First-principles data

According to r²SCAN, cadmium orthoborate in Pnnm has a formation energy of -1.92 eV atom⁻¹. At the HSE06 level, LiIn2Se3I in Cm shows a computed Eg (direct) of 2.20 eV.